According to DFT (LDA), the (100) surface of HfTaSi in P4/nmm (9.5 Å film) has a vacuum work function of 4.0 eV.